First-principles data

Cd2HgZnSe3S (No. 25) (+2.4% biaxial strain parallel to (001)) was studied in r2SCAN, where its wavenumber of the lowest-lying optical phonon at the Brillouin zone centre (negative if imaginary) equals 27.35 cm⁻¹.
CdAs2 (No. 98) was studied in PET-OMat-S (machine-learned potential), where its wavenumber of the lowest-lying optical phonon at the Brillouin zone centre (negative if imaginary) equals 45.64 cm⁻¹.
Within PET-MAD-S 1.6 (machine-learned potential), ZrHfZn (No. 107) is found to have a wavenumber of the lowest-lying optical phonon at the Brillouin zone centre (negative if imaginary) of 134.6 cm⁻¹.
Tl3RbS2 (No. 115) (P = 0.5 GPa) was studied in LDA, where its wavenumber of the lowest-lying optical phonon at the Brillouin zone centre (negative if imaginary) equals -62.66 cm⁻¹.
Within PBEsol, HfTaGaC (No. 164) ((11-20) plane strained biaxially by +1%, remaining dimensions unchanged) is found to have a wavenumber of the lowest-lying optical phonon at the Brillouin zone centre (negative if imaginary) of 55.68 cm⁻¹.
GeSb2Se4 (No. 166) was studied in LDA, where its wavenumber of the lowest-lying optical phonon at the Brillouin zone centre (negative if imaginary) equals 44.22 cm⁻¹.
Li2SOH2 (No. 31) was studied in r2SCAN, where its wavenumber of the lowest-lying optical phonon at the Brillouin zone centre (negative if imaginary) equals 112.5 cm⁻¹.
Within LDA, MgZrRu4 (No. 216) is found to have a wavenumber of the lowest-lying optical phonon at the Brillouin zone centre (negative if imaginary) of 74.85 cm⁻¹.